Computed values

DFT-r2SCAN predicts that La2Zn3InGa4 in P-4m2 has a Vzz at the La nucleus of 5.57 ×10²¹ V/m², a lanthanum electric field gradient (EFG) asymmetry parameter of 0.31, a La quadrupolar coupling constant CQ (absolute value) of 27.7 MHz, a max. NQR freq. (La) of 5.89 MHz, a Vzz at the In nucleus of -8.33 ×10²¹ V/m² and an indium electric field gradient (EFG) asymmetry parameter of 0.00.
DFT-r2SCAN gives Ta10Ga6N in P-31m an Im ε_inter at ħω = 3 eV of 16 and an Im ε_inter at ħω = 5 eV of 10.
DFT-r2SCAN gives Mg4Ag3Ga2 in C2/m a reflectance at 450 nm of 76 %, a reflectance at 550 nm of 75 %, a reflectance at 633 nm of 76 % and a reflectance at 650 nm of 76 %.
DFT-r2SCAN gives ordered CaHf0.5Ti0.5As2 in P2/m a CIELAB lightness L* of 66, an a* of 5, a colour coordinate b* of 0.00 and a CIELAB chroma C* of 5.
Measurements on CdS (phase not stated) find a hole mass of 0.7 m_e (in the basal plane, 4.2 K). Measurements on CdS (wurtzite, P63mc) find a hole mass of 0.81 m_e (along c, B valence band). r²SCAN+rVV10 predicts that CdS in R3m has a hole effective mass mh* in the (001) plane of 1.1 m₀ and a mh* along c of 1.5 m₀.
r²SCAN+rVV10 predicts that FrUSe3 in Pm-3m has a magnitude of the U spin magnetic moment with spin-orbit coupling of 1.22 μB.
DFT-r2SCAN gives La5O4(SeO3)2Cl3 in C2/m an electron mass parallel to the b-axis of 1.5 m₀, a conduction-band effective mass at 10° from [101] of 5.8 m₀ and a conduction-band effective mass at 25° from [10−1] of 8.5 m₀.
r²SCAN + SOC predicts that Cs2H6TeO6Cl2 in P21/c has a valence-band spin-splitting energy of 0.00 meV, a valence-band spin-splitting coefficient α of 0.00 eV Å, a SOC-induced conduction-band spin splitting of 0.00 meV and a conduction-band spin-splitting coefficient α of 0.00 eV Å.